Simulation summary

[DFT-HSE06] MoRuNiAl [F-43m]: magnetic moment per atom = 0.75 Bohr magnetons per atom
[DFT-HSE06] ErZnAsO [R-3m], on the lattice of LaZnAsO (remark: doubtful: the run may have ended in a false, metastable or unconverged electronic or spin state): magnetic moment per atom = 0.70 Bohr magnetons per atom
[DFT-HSE06] ZnCo2Nb [Fm-3m, no. 225], +2.4% biaxial strain in the (001) plane: magnetic moment per atom = 0.79 Bohr magnetons per atom
[DFT-PBEsol] Pt4VMnMo2 [Cmmm, no. 65], on the lattice of Ta2MnVPt4: magnetic moment per atom = 0.30 Bohr magnetons per atom
[DFT-HSE06] PdCo4Fe [P3m1, no. 156]: magnetic moment per atom = 1.91 Bohr magnetons per atom
[DFT-r2SCAN] Bi2FeBa3O9 [P-3m1, no. 164], +2.25% shear strain between [11-20] and [1-100]: magnetic moment per atom = 0.30 Bohr magnetons per atom
[DFT-HSE06] CoVSi [P-62m, no. 189]: magnetic moment per atom = 0.88 Bohr magnetons per atom
[HISS] AlB2-type CrB2 [P6/mmm, no. 191], +1.5% shear strain between [1-100] and [11-20]: magnetic moment per atom = 0.79 Bohr magnetons per atom
[DFT-r2SCAN] FeC2N2S2 [C2/m, no. 12] (remark: not the ground state): magnetic moment per atom = 0.57 Bohr magnetons per atom
[WC] MnAl [P4/mmm], at 5 GPa: magnetic moment per atom = 0.90 Bohr magnetons per atom
[DFT-r2SCAN] CuBi2CrO6 [C2/m]: magnetic moment per atom = 0.30 Bohr magnetons per atom
[DFT (LDA)] Zn3Cd2NiO6 [R3, no. 146]: magnetic moment per atom = 0.17 Bohr magnetons per atom
[vdW-DF2] RhAu2Fe [I-4m2, no. 119], at 4 GPa: magnetic moment per atom = 1.00 Bohr magnetons per atom
[DFT-PBEsol] NiSrP [P-6m2, no. 187], on the lattice of SrPtP (remark: doubtful): magnetic moment per atom = 0.00 Bohr magnetons per atom
[rVV10+SOC] CoNiS2 [P-4m2, no. 115]: magnetic moment per atom = 0.01 Bohr magnetons per atom
[DFT-r2SCAN] ZnPtCoZr [F-43m, no. 216]: magnetic moment per atom = 0.26 Bohr magnetons per atom